| Formula | Space group | Method | Result |
|---|---|---|---|
| VRu3 | No. 194 | DFT-r2SCAN | largest atom-resolved magnetic moment 0.52 Bohr magnetons; saturation magnetic polarisation J_s 0.07 T; absolute value of the spin polarization at E_F 12 %; energy gain of the FM state over the most stable alternative spin configuration 8 meV per magnetic atom |
| BaAg2SiS4 | I-42m | DFT-r2SCAN | ρ 4.58 g/cm3; ΔE vs. competing phases -26 meV atom⁻¹; cohesive energy of the solid 4.10 eV per atom |